Simulation summary

With optB88-vdW//rev-vdW-DF2, we obtain for the reaction Si3H8* → SiH3SiH2* + SiH3* on Ni-terminated δ-Ni2Si(100) (axes b < a < c) precovered with 5.7 CO per nm² (1.05 nm² cell) (remark: the same calculation in rev-vdW-DF2 missed its lab check on clean surfaces' barriers; the layer rearranges into a higher form than its reference, and a lower one may exist; the barrier may be too high, as the path starts above the reactants' lowest state) a reverse Ea relative to isolated adsorbed products of 2.20 eV. Calculations on a pair made of a C-on-Al substitution and a Ga-on-Al substitution (C_Al–Ga_Al) in α-aluminum(III) oxide (charge 0, spin 1/2, about C1 symmetry, nucleus: O with 4 Al at 1.84 to 1.97 Å, 2.56 Å from the atom with the most spin) with hybrid DFT (HSE06) (remark: this charge is never the stable one) yield a Np↑ − Np↓ in the atom's PAW sphere of 0.011 electrons. Calculations on the bond scission step SiH3N(CH3)2* → SiH2N(CH3)2* + H* on the Ni/Si-terminated (111) facet of NiSi decorated with Ni adatoms at 7.8 nm⁻² (surface cell area 1.16 nm²) with harmonic transition-state theory on RPBE//rev-vdW-DF2 (remark: an adsorbed state may be short-lived; it may split as it lands; may be too fast, as any rise to the separated fragments isn't counted) yield a log10 k_fwd (s⁻¹) at 200 °C of 13.0, a log10 k_fwd (s⁻¹) at 300 °C of 13.1 and a log10 k_fwd (s⁻¹) at 400 °C of 13.1. Calculations on a substitutional Ta atom (Ta_Ge) in germanium (defect charge +1, off-center Ta resembling an interstitial next to a vacancy, scattering by free carriers excluded, 1e20 defects per cm³) with r²SCAN + T-matrix and Boltzmann transport (remark: this method missed its lab check on dopants that give free carriers) yield a phonon thermal conductivity at 300 K with mean free paths limited to 20 nm by boundary scattering of 5.05 W m⁻¹ K⁻¹, a phonon thermal conductivity at 300 K with mean free paths limited to 100 nm by boundary scattering of 8.17 W m⁻¹ K⁻¹ and a phonon thermal conductivity at 300 K with mean free paths limited to 1000 nm by boundary scattering of 13.4 W m⁻¹ K⁻¹. With r²SCAN+rVV10, we obtain for a shorted capacitor of polar (Pca21) Hf0.5Zr0.5O2 (001) on Ti-ended TiN(111) and under Pd(111) (8 cation planes thick, ordered alloy, rock-salt TiN and fcc Pd strained to fit the film, abrupt single-domain model, polarization counted from cubic fluorite, polarized toward the top interface) (remark: not checked against measurements; the top electrode is strained by up to 5.4%) an out-of-plane zero-field polarization of the structure at the film center, relative to cubic fluorite of 73.5 μC/cm², an electric flux density at the center of the film of 79.3 μC/cm² and an εzz at the film center (relative to bulk at the same in-plane lattice) of -0.9 %. Calculations on a 5-atom Sb cluster on Ru(0001), with a full layer of H in fcc hollows (unreacted with the surface) with r²SCAN+rVV10 (remark: this method missed its lab check; a larger cell may hold a lower, longer shape) yield an energy change on going from the flat-lying to the heaped or upright form of 1.66 eV. With HSE06 on r²SCAN geometries, we obtain for an O atom (bonded to 1 In and 2 Ga; 3.09 Å from the defect) at an O vacancy holding one H (charge +1; as H on metal; the missing O was bonded to 3 In; nearest metals In at 2.0 Å, In at 2.1 Å, In at 2.4 Å, Ga at 3.1 Å and Zn at 3.3 Å) in a-InGaZnO (In:Ga:Zn = 2:3:1) (remark: such values missed their lab check; a learned potential made the glass) a C_Q(¹⁷O) of 6.11 MHz. With r²SCAN+rVV10, we obtain for the reaction NH3 → NH2* + H* (dissociative adsorption) on RuO2(110) clean surface (1.18 nm² surface cell) (remark: not checked against measurements; r2SCAN+rVV10's magnetism here may be an artefact) an adsorption energy before reaction, E(adsorbed) − E(separated) of -1.94 eV and an energy of reaction, from isolated reactants to product of -1.39 eV. With PBEsol on rescaled r²SCAN geometries, we obtain for an excess fluorine atom in a-TaN (one simulated sample, most stable site, local environment of Ta at 2.23, 2.31 and 2.33 Å, neglecting zero-point motion) (remark: not checked against measurements; a most stable site has a host atom moved to another place, and a lower one may have been missed; a learned potential made the glass) a dissolution energy per atom from gaseous F2 at the most stable site of -3.82 eV. With rev-vdW-DF2, we obtain for outward diffusion of O at the Co/Si-terminated CoSi(100) surface (the most weakly bound atom of an adsorbed layer of 10.3 O atoms/nm² (8 per cell), with the others left on the surface, from its most stable site up to 2.15 Å deep to that on the surface) (remark: not checked against measurements; the highest saddle may be that of a move along the surface; the saddle leads to a state with another adatom moved) an energy barrier for the entire pathway, neglecting zero-point vibrational energy of 0.25 eV, a ΔE_ZPE (transition state minus initial state) of -0.04 eV and a ν0(300 °C) of 1.1e+13 s⁻¹. Calculations on an O atom (bonded to 2 In and 2 Zn at 1.99 to 2.20 Å) in a-InZnO (In:Zn = 1:1) (quenched sample no. 6, free of defects) with r²SCAN with semicore states (remark: such values missed their lab check; a learned potential made the glass) yield a C_Q(¹⁷O) of 1.79 MHz. With r²SCAN+rVV10, we obtain for the band of the Si-O stretch of OH bonded to Si (mixed with the bend of OH bonded to Si; motion of the slab's own bonds; 7 modes per cell) at the reacting site before the step O-SiMe3* + Al2Me6 → O-Al2Me5* + SiMe4 (earlier: SiMe3(NMe2) binds at O-H and loses NMe2 as HNMe2) on α-cristobalite SiO2(101) with 4.9 single silanols per nm² (1.6 nm² cell) (remark: such values missed their lab check in r2SCAN+rVV10) an intensity-weighted harmonic frequency ΣI_iω_i/ΣI_i of 920 cm⁻¹ and a harmonic band position after H → D exchange of 900 cm⁻¹. With rev-vdW-DF2, we obtain for the reaction cyclo[C(CH3)CH2CH2CHCH]* → MeCpH* + H* on Hf/N-terminated HfN(100) (MeCpH: 1-methylcyclopentadiene) (remark: not checked against measurements) a surface reaction energy ΔE, each adsorbate in its own cell of 0.06 eV. Calculations on an O atom (bonded to 2 Si at 1.62 to 1.63 Å with an angle of 149°; 2.7 Å from the defect's centre; at the Si0.75Ge0.25/SiO2 interface at the channel's lower face) at a Si dangling bond (backed by two Ge and one O) with added CH3 (charge 0; 1.1 Å into the amorphous SiO2 from the Si0.75Ge0.25/SiO2 interface at the channel's lower face) in a stack of HfO2/SiO2 on strained Si0.75Ge0.25(001) lattice-matched in plane to Si with r²SCAN ΔSCF on HSE06 geometries (remark: atoms' shifts narrowly missed their lab check; one small model of the interface; the alloy is an ordered stand-in) yield an O 1s BE shift vs. the mean BE inside defect-free a-SiO2 on the channel's top surface of -1.28 eV. Calculations on In migration by the interstitial mechanism in ZrSi2 in Cmcm (axes c < a < b) with DFT (r2SCAN) yield a Q_Bader(In), lowest-energy state of -0.14 e, a local magnetic moment on In in the most stable configuration of 0 μB, a relaxation volume in the lowest-energy state of 23.3 Å^3, a nearest indium-silicon separation in the lowest-energy state of 2.62 Å and a nearest indium-zirconium separation in the lowest-energy state of 2.89 Å. Calculations on a pair made of an As-on-N substitution and a Fe-on-Ga substitution (As_N–Fe_Ga) in gallium mononitride (charge -1, spin 2, about C1 symmetry, nucleus: Ga with 4 N at 1.90 to 1.96 Å, 3.26 Å from the atom with the most spin) with r²SCAN on HSE06 geometries (remark: the isotropic part lacks core polarization; in a test radical the isotropic part was over 25% off the all-electron value) yield a gallium-69 contact hyperfine constant of 11.4 MHz and a dipolar hyperfine coupling T(⁶⁹Ga) (A∥ = A_iso + 2T) of 0.77 MHz. With RPBE ΔSCF on r²SCAN+rVV10 geometries, we obtain for a Ta atom (in C8H24N4Ta; bonded to 4 N, and to 2 Ir of the surface) of the adsorbed product of the step Ta(NMe2)5 → Ta(NMe2)4* + NMe2* on pristine Ir(111) (at a coverage of 0.98/nm²) (remark: its lab check passed, but had no case like this; its calibration, in a metal, may not carry over; the product may have lower forms; less sure for a transition metal in a compound) a Ta 4f7/2 BE (vs. EF, one-point calibration to experiment) of 23.94 eV. Calculations on monoclinic P21/c ZrO2 (001) sandwiched between O-terminated RuO2(100) electrodes under short-circuit conditions (8 cation planes thick, clamped to the polar phase's lattice, twofold axis a along the polar phase's long axis, rutile RuO2 strained to fit the film, abrupt single-domain model) with RPBE on r²SCAN+rVV10 geometries (remark: the same calculation in HSE06 missed its lab check; an electrode reconstructed) yield an average electron Schottky barrier of the top and bottom interfaces of 2.26 eV and a two-interface average hole barrier Φh of 1.50 eV. With rev-vdW-DF2, we obtain for the transition state for H penetration into the Mo(111) surface (15.5 H nm⁻² adsorbed layer with 8 atoms per cell, most weakly bound atom, between its lowest-energy site at depth 0 to 2.15 Å and that at depth 2.15 to 4.3 Å, other atoms of the layer left on the surface) (remark: the saddle leads to a state with another adatom moved) a H height above the topmost atoms of the clean surface of -2.39 Å, a shortest H–Mo distance of 1.76 Å, a minimum separation between this H and the remaining H adatoms of 3.15 Å and a partial charge on H from Bader analysis of -0.47 e. With r²SCAN+rVV10, we obtain for Ca-doped wurtzite Zn0.67Mg0.33O with Ca on 4.17% of cation sites (zero stress, single Zn30Mg16Ca2O48 SQS, lowest-energy unconstrained switching path found, 48 f.u. reversed) a transition-state cell volume normalised by the number of cation sites of 22.90 Å^3, a transition-state c/a ratio of 1.328 and a calculated electronic band gap (at the transition state) of 2.16 eV. With HSE06 ΔSCF on r²SCAN geometries, we obtain for an O atom (neighbours Ga at 1.94 Å (which has 4 O), Zn at 2.00 Å (4 O), Zn at 2.02 Å (3 O), Zn at 2.04 Å (4 O); 2.5 Å from the defect) at an O vacancy (charge 0; the missing O was bonded to 2 In and 2 Zn; nearest metals Zn at 1.6 Å, In at 1.9 Å, In at 2.4 Å, Zn at 2.6 Å and Ga at 3.3 Å) in a-InGaZnO (In:Ga:Zn = 1:1:2) (remark: not checked against measurements; a learned potential made the glass) an O 1s XPS binding energy shift vs. the mean over O atoms in the defect-free film of 0.75 eV. With rev-vdW-DF2, we obtain for the band of the bend of OH bonded to Ga and In (the 3rd highest in wavenumber of 3 such; one mode per cell) at the reacting site after the step O-H* + O-SiH2(NEt2)* → (O)2SiH2* + HNEt2 (earlier: SiH2(NEt2)2 binds at O-H and loses NEt2 as HNEt2) on OH-terminated amorphous InGaZnO4 (6.9 OH nm⁻²) (cell area 1.2 nm²) (remark: not checked against measurements; one small patch, and a learned potential made the glass; the product may have lower forms) an IR intensity per cell with the field normal to the surface of 0.1 km/mol. Calculations on Si on In's site next to a vacancy of In in zinc-blende InP in F-43m (charge -1, C1 symmetry, local vibrational mode: the 3rd highest of 7) with DFT (r2SCAN) (remark: a nearby empty level may soften the modes too much) yield an isotopic shift Δν in the harmonic approximation (³⁰Si relative to ²⁸Si at the Si atom of the defect) of -7.4 cm⁻¹. Calculations on La_Hf at the (101) twin boundary in monoclinic HfO2 (Hf-site substitutional, d = 3.5 Å from the boundary plane, q = -1, 1 solute per 0.82 nm² of boundary area) with DFT (r2SCAN) (remark: not checked against measurements; no finite-size charge correction) yield an energy change on moving the solute from a substitutional site in bulk HfO2 to the segregation site of -0.40 eV.